Relaxed structures from a DFT study of a free-standing (111) film of 5 cation layers cut from cubic (fluorite, Fm-3m) CeO2; in-plane lattice relaxed, with areas as cut, bare

They can include metastable forms, forms that only their symmetry keeps from distorting, and reference structures, such as a clean host or a free molecule. Many lattices were held, and may come from another functional. Learned potentials proposed many of the starting structures, and made any amorphous part.

A film (20 Ce and 40 O atoms), relaxed in r2SCAN+rVV10 with the lattice free:
60
Lattice="7.5505 0.0003 0 3.7755 6.5393 0 0 0 28.3" pbc="T T F"
O 0.001 0.002 6.99
O 3.776 0.002 6.99
O 1.888 3.272 6.99
O 5.664 3.272 6.99
Ce 1.888 1.092 7.785
Ce 5.663 1.092 7.785
Ce 3.776 4.362 7.785
Ce 7.551 4.362 7.785
O 3.776 2.182 8.596
O 7.551 2.182 8.596
O 5.664 5.452 8.596
O 9.439 5.452 8.596
O 1.888 1.092 10.142
O 5.664 1.092 10.142
O 3.776 4.362 10.142
O 7.551 4.362 10.142
Ce 3.776 2.182 10.957
Ce 7.551 2.182 10.957
Ce 5.664 5.452 10.957
Ce 9.439 5.452 10.957
O 0.001 0.002 11.761
O 3.776 0.002 11.761
O 1.889 3.272 11.761
O 5.664 3.272 11.761
O 3.776 2.182 13.346
O 7.552 2.182 13.346
O 5.664 5.451 13.346
O 9.439 5.452 13.346
Ce 0.001 0.002 14.15
Ce 3.776 0.002 14.15
Ce 1.889 3.271 14.15
Ce 5.664 3.271 14.15
O 1.889 1.092 14.954
O 5.664 1.092 14.954
O 3.776 4.361 14.954
O 7.552 4.362 14.954
O 0.001 0.001 16.539
O 3.776 0.002 16.539
O 1.889 3.271 16.539
O 5.664 3.271 16.539
Ce 1.889 1.091 17.343
Ce 5.664 1.092 17.343
Ce 3.777 4.361 17.343
Ce 7.552 4.361 17.343
O 3.777 2.181 18.158
O 7.552 2.182 18.158
O 5.664 5.451 18.158
O 9.44 5.451 18.158
O 1.889 1.091 19.704
O 5.664 1.092 19.704
O 3.777 4.361 19.704
O 7.552 4.361 19.704
Ce 3.777 2.181 20.515
Ce 7.552 2.181 20.515
Ce 5.664 5.451 20.515
Ce 9.44 5.451 20.515
O 0.002 0.001 21.31
O 3.777 0.002 21.31
O 1.889 3.271 21.31
O 5.664 3.271 21.31
